DFT results

DFT (r2SCAN) run on Ti5Si3/Si(001) interface finished: interface energy E_int = 1.03 J/m²
DFT (r2SCAN) run on ZrC on BeTe(110) finished: interface energy E_int = 0.542 J/m²
DFT (r2SCAN) run on Ti/CdSe(0001) interface finished: interface energy E_int = -0.971 J/m²
DFT (r2SCAN) run on ScSi/AlSb(110) interface finished: interface energy E_int = 0.738 J/m²
DFT (r2SCAN) run on YAs/GaAs(110) interface finished: interface energy E_int = 0.615 J/m²
DFT (r2SCAN) run on Sc/GaP(110) interface finished: interface energy E_int = -2.86 J/m²
DFT (r2SCAN) run on Sr5Ge3/SiGe(110) interface finished: interface energy E_int = 0.463 J/m²
DFT (r2SCAN) run on Re on Cd2SeTe(001) finished: interface energy E_int = 1.49 J/m²
DFT (r2SCAN) run on Al/In2AsP(110) interface finished: interface energy E_int = 0.509 J/m²
DFT (r2SCAN) run on NbSi2/CdSe(10-10) interface finished: interface energy E_int = 1.46 J/m²
DFT (r2SCAN) run on Nb/AlAs(001) interface finished: interface energy E_int = 0.633 J/m²
DFT (r2SCAN) run on LaSi2/AlP(001) interface finished: interface energy E_int = 0.381 J/m²